DFT results

[PBEsol ΔSCF on r2SCAN+rVV10 geometries] amorphous SiO2 with 4.1 Si-CH3 per nm², C atom (bonded to H, O and 2 C) of intact adsorbed AlMe2(OiPr), coverage 0.69 per nm² (remark: not checked against measurements; one small patch, and a learned potential made the glass): core-level C 1s binding-energy shift (relative to C bonded to H, O and 2 C in gaseous AlMe2(OiPr)) = -0.27 eV
[PBEsol ΔSCF on r2SCAN+rVV10 geometries] hydroxylated α-Al2O3(0001) slab carrying 15.3 bridging OH groups per square nanometer of surface, C atom (in C5H5Mg; bonded to H, 2 C and Mg; one of 5 alike) of the adsorbed product of the step O-H* + MgCp2 → O-Mg(C5H5)* + CpH, at a coverage of 0.73/nm² (remark: not checked against measurements; the product may have lower forms): core-level C 1s binding-energy shift (relative to C bonded to H, 2 C and Mg in gaseous MgCp2) = -1.83 eV
[r2SCAN ΔSCF on r2SCAN+rVV10 geometries] clean Mo(110), C atom (bonded to 3 H and C; one of 3 alike) of intact adsorbed NEt3, at a coverage of 0.89/nm² (remark: not checked against measurements; the hole is probably overscreened in this small cell; a charge-transfer final state, so the main line may lie higher): core-level C 1s binding-energy shift (relative to C bonded to 3 H and C in gaseous NEt3, after adding the adsorbate-free surface's work function) = 0.03 eV, final-state (screening) part of the C 1s shift (relative to C bonded to 3 H and C in gaseous NEt3, after adding the adsorbate-free surface's work function) = -1.76 eV
[HSE06 ΔSCF on r2SCAN+rVV10 geometries] amorphous HfO2 with 6.7 OH per nm², C atom (bonded to 3 C) of intact adsorbed benzaldehyde, coverage 0.84 per nm² (remark: not checked against measurements; one small patch, and a learned potential made the glass): core-level C 1s binding-energy shift (relative to C bonded to 3 C in gaseous benzaldehyde) = -0.60 eV
[PBEsol ΔSCF on r2SCAN+rVV10 geometries] clean Ru(0001), C atom (bonded to 3 H and Al, and to Ru of the surface; one of 2 alike) of intact adsorbed AlMe2Cl, at a coverage of 0.99/nm² (remark: not checked against measurements; at best metastable, as a reacted form is lower): core-level C 1s binding-energy shift (relative to C bonded to 3 H and Al in gaseous AlMe2Cl, after adding the adsorbate-free surface's work function) = -1.36 eV
[PBEsol ΔSCF on r2SCAN+rVV10 geometries] pristine CoSi2(111) terminated by a complete Si–Co–Si triple layer, C atom (bonded to 3 H and N; one of 6 alike) of intact adsorbed HfCp(NMe2)3, at a coverage of 0.91/nm² (remark: not checked against measurements): core-level C 1s binding-energy shift (relative to C bonded to 3 H and N in gaseous HfCp(NMe2)3, after adding the adsorbate-free surface's work function) = 0.06 eV
[PBEsol ΔSCF on r2SCAN+rVV10 geometries] RuAl(110) (clean surface), C atom (bonded to O and Cr; one of 2 alike) of intact adsorbed Cr(CO)6, at a coverage of 1.00/nm² (remark: not checked against measurements; at best metastable, as a reacted form is lower): core-level C 1s binding-energy shift (relative to C bonded to O and Cr in gaseous Cr(CO)6, after adding the adsorbate-free surface's work function) = -3.06 eV
[r2SCAN ΔSCF on r2SCAN+rVV10 geometries] Si(100)-(2×1) with every dimer capped by one OH and one H, the OH groups aligned on one side of the row, C atom (in C7H6O; bonded to H, O and C, and to Si of the surface) of reacted benzaldehyde (inserted into a surface Si-Si bond), at a coverage of 0.85/nm² (remark: not checked against measurements; other products may be lower): core-level C 1s binding-energy shift (relative to C bonded to H, O and C in gaseous benzaldehyde) = -2.86 eV, initial-state part of the C 1s shift (relative to C bonded to H, O and C in gaseous benzaldehyde) = -0.56 eV, final-state (screening) part of the C 1s shift (relative to C bonded to H, O and C in gaseous benzaldehyde) = -2.30 eV
[RPBE ΔSCF on r2SCAN+rVV10 geometries] clean (010)-oriented NiSi surface (Pnma convention, b shorter than a and c), C atom (bonded to 3 H and Si) of intact adsorbed SiMeCl3, at a coverage of 0.89/nm² (remark: not checked against measurements; the thin slab distorts; the surface is metastable, as it has a lower form; at best metastable, as a reacted form is lower): core-level C 1s binding-energy shift (relative to C bonded to 3 H and Si in gaseous SiMeCl3, after adding the adsorbate-free surface's work function) = -1.87 eV
[PBEsol ΔSCF on r2SCAN+rVV10 geometries] pristine surface of amorphous InGaZnO4, C atom (bonded to H, 2 C and Ru; one of 8 alike) of intact adsorbed Ru(EtCp)2, at a coverage of 0.86/nm² (remark: not checked against measurements; one small patch, and a learned potential made the glass; a bond of the surface opens): core-level C 1s binding-energy shift (relative to C bonded to H, 2 C and Ru in gaseous Ru(EtCp)2, 1.43, 1.43 and 2.18 Å from its heavy neighbours) = 1.20 eV